First-principles data

Ca2Ru2O7 (calcium ruthenium oxide) (Imma, No. 74) | PBEsol+DMFT | largest lasting moment of a d shell in the paramagnet: 2.154 μB | largest instantaneous moment of a d shell: 2.532 μB
Ta2NbGa2 (P4/mbm) | PBEsol+DMFT | largest lasting moment of a d shell in the paramagnet: 0.000 μB | largest instantaneous moment of a d shell: 1.718 μB | mass enhancement of the quasiparticles: 1.037
Al2TiO5 (Cmc21) | PBEsol+DMFT | largest lasting moment of a d shell in the paramagnet: 0.022 μB | largest instantaneous moment of a d shell: 1.166 μB
Mo3ZrS7Cl (P1, No. 1), dopants far apart | PBEsol+DMFT | largest lasting moment of a d shell in the paramagnet: 0.180 μB | largest instantaneous moment of a d shell: 1.751 μB
Fe-Ir compound Fe7Ir (I4/mmm, No. 139), (100) facet, 4.0 Å thin film | PBEsol+DMFT | largest lasting moment of a d shell in the paramagnet: 2.657 μB | largest instantaneous moment of a d shell: 2.846 μB
hexagonal GaYO3 (P63cm, No. 185), copper at the gallium position (CuGa), 1 in every 6 substituted | PBEsol+DMFT | largest lasting moment of a d shell in the paramagnet: 0.000 μB | largest instantaneous moment of a d shell: 0.829 μB
Zr-Ti-Zn compound ZrTi3Zn8 (P3m1, No. 156) | PBEsol+DMFT | largest lasting moment of a d shell in the paramagnet: 1.015 μB | largest instantaneous moment of a d shell: 1.934 μB
Ni3Pd3Ge2Si (P31m, No. 157), neutral germanium-on-nickel antisite (GeNi), 27 atoms/cell | PBEsol+DMFT | largest lasting moment of a d shell in the paramagnet: 0.026 μB | largest instantaneous moment of a d shell: 0.960 μB
Co5B2Si (Fmmm, No. 69), neutral boron-on-silicon antisite (BSi), 32 atoms/cell | PBEsol+DMFT | largest lasting moment of a d shell in the paramagnet: 0.420 μB | largest instantaneous moment of a d shell: 1.472 μB
MnFeCu2Te4 (manganese iron copper telluride) (P-42m, No. 111) | PBEsol+DMFT (remark: not the ground state) | largest lasting moment of a d shell in the paramagnet: 3.336 μB | largest instantaneous moment of a d shell: 3.548 μB
Nb-Pt-Al compound Nb2Pt9Al (P4/mmm, No. 123), neutral platinum vacancy (VPt) (site 3 of 4), 24 atoms/cell | PBEsol+DMFT | largest lasting moment of a d shell in the paramagnet: 0.213 μB | largest instantaneous moment of a d shell: 1.710 μB
Co-Ag-Al compound Co2AgAl3 (P4/mmm, No. 123), (110) facet, 4.0 Å thin film | PBEsol+DMFT | largest lasting moment of a d shell in the paramagnet: 0.484 μB | largest instantaneous moment of a d shell: 1.404 μB | mass enhancement of the quasiparticles: 1.761
chromium triiodide (R-3, No. 148), nanosheet, layer count 2 | PBEsol+DMFT | largest lasting moment of a d shell in the paramagnet: 3.370 μB | largest instantaneous moment of a d shell: 3.552 μB
Ir5Co3 (Cmmm), Al substituting for Co (next to 4 Co and 8 Ir), 1 in 12 | PBEsol+DMFT | largest lasting moment of a d shell in the paramagnet: 0.795 μB | largest instantaneous moment of a d shell: 1.644 μB
VTa5CN5 (P3m1, No. 156) | PBEsol+DMFT | largest lasting moment of a d shell in the paramagnet: 0.000 μB | largest instantaneous moment of a d shell: 1.690 μB
PdNi5Se8 (palladium nickel selenide) (I-4m2, No. 119) | PBEsol+DMFT | largest lasting moment of a d shell in the paramagnet: 0.113 μB | largest instantaneous moment of a d shell: 1.090 μB